First-principles data

Task: estimate the HSE06 + SOC result for free holes in CsCl-type ZrZn.
Answer: Seebeck coefficient (1e+18 cm⁻³ doping, 900 K) 21 uV/K, Seebeck coefficient (1e+19 cm⁻³ doping, 900 K) 22 uV/K, Seebeck coefficient (1e+20 cm⁻³ doping, 900 K) 27 uV/K and Seebeck coefficient (1e+21 cm⁻³ doping, 900 K) 57 uV/K